Calculated properties

C16H30Si2 (P-1), at 0.5 GPa / DFT (LDA) (remark: doubtful) / electron band mass 6.18 m0
BiSbSe2Te (P3m1) / r2SCAN+D3(BJ) / electron band mass 0.19 m0
Ba2SrTe3 (P-3m1, No. 164), using the SrPb2Te3 cell parameters / DFT-HSE06 / electron band mass 0.31 m0
CrCs4Te4 (I-42m, No. 121) / DFT-PBEsol (remark: doubtful) / electron band mass 1.62 m0
BrCl14P3 (I4/m, No. 87) / DFT-PBEsol / electron band mass 0.55 m0
CdS5Sr4 (I4/m, No. 87) / DFT-PBEsol / electron band mass 0.33 m0
fcc Ar (Fm-3m), at 4.5 GPa / HSE06+D3 / electron band mass 0.48 m0; vs experiment: Ar (solid, Fm-3m) at ambient pressure: electron mass = 0.45 m_e (from Wannier series of methyl iodide impurity, impurity absorption spectra)
C4H12Br4FeAs (F-43m) / HSE06+D3 (remark: doubtful) / electron band mass 3.41 m0
Au2MgSiTe4 (I-42m, No. 121) / DFT-r2SCAN (remark: doubtful: the gap is so narrow that the bands may be inverted) / electron band mass 0.04 m0
Li4NpO5 (I4/m) / DFT-PBEsol (remark: doubtful) / electron band mass 3.06 m0
3R-CuO2Sc, (0001) biaxial strain, ε = +1.5% / DFT-PBEsol / electron band mass 0.68 m0
Mg3O12Si2Sn2Zn (P1, No. 1) / DFT-r2SCAN / electron band mass 0.39 m0
Cd5Se2Te5Zn2 (R3m, No. 160) / DFT-r2SCAN / electron band mass 0.11 m0
LaSiNbO6 (P-31c) / WC / electron band mass 1.33 m0
HfO8Sn3 (P2, No. 3), pressurized to 12 GPa / DFT-r2SCAN / electron band mass 0.32 m0
N2Si (Pa-3, No. 205), uniaxial [001] strain of +1.2% / mBEEF / electron band mass 0.62 m0
NO2TiY (I2_12_12_1, No. 24) / MN15-L / electron band mass 0.75 m0
InN6Sc5 (P4/mmm, No. 123) / DFT-r2SCAN / electron band mass 0.27 m0
TeAsCl (P3m1) / r2SCAN+D3(BJ) (remark: doubtful: two programs disagree under rev-vdW-DF2) / electron band mass 0.21 m0
Mg3STe4Zn2 (R3m, No. 160), using the Cd3Zn2STe4 cell parameters / DFT-PBEsol / electron band mass 0.17 m0
ordered CuI0.75Cl0.25 (P-43m, No. 215), (001) biaxial strain, ε = -1% / DFT-r2SCAN / electron band mass 0.21 m0
ordered MgSe0.5S0.5 (P-4m2, No. 115), uniaxial [100] strain of -2% / DFT-r2SCAN / electron band mass 0.27 m0
ClCsF6 (R-3m, No. 166) / DFT-r2SCAN (remark: doubtful) / electron band mass 2.34 m0
AgAl3P2Se2 (P-4m2, No. 115) / DFT-HSE06 / electron band mass 0.39 m0
Li2MgSnS4 (I-4) / DFT-HSE06 / electron band mass 0.41 m0
BrCd2Cl3O4Pb4 (P1, No. 1), (010) biaxial strain, ε = -0.75% / rVV10 / electron band mass 0.49 m0
C8H18N2Te4 (C2/m, No. 12), (100) biaxial strain, ε = -0.75% / HSE06+D3(BJ) / electron band mass 1.24 m0
C16H8N2 (P-1, No. 2), pressurized to 4 GPa / EV93 / electron band mass 1.70 m0
CuF6La (R-3m, No. 166) / TASK (remark: doubtful) / electron band mass 1.41 m0
BrIn (Pm-3m, No. 221) / DFT-PBEsol / electron band mass 0.12 m0
ordered ZnSe0.5S0.5 (Pmc2_1, No. 26) / DFT-HSE06 / electron band mass 0.16 m0
C14H8S2 (P2_1/c, No. 14), using the C14H8Se2 cell parameters / r2SCAN+D3(BJ) (remark: doubtful) / electron band mass 2.59 m0